Task: estimate the r2SCAN+U result for Ti2VO6 (Pnnm).
Answer: 44 component of the elastic stiffness tensor in Voigt notation 108 GPa, 55 component of the elastic stiffness tensor in Voigt notation 70.9 GPa and 66 component of the elastic stiffness tensor in Voigt notation 92.9 GPa